Computed values

[optB88-vdW//rev-vdW-DF2] HCOOH(ads) → HCOO(ads) + H(ads) on MeCp-covered Ir(111) (1.9 MeCp/nm²), 1.61 nm² surface supercell (remark: the same calculation in rev-vdW-DF2 missed its lab check on clean surfaces' barriers; the clean surface's cell may differ in width): energy of the transition state less that on the clean surface, both relative to the gas = -0.13 eV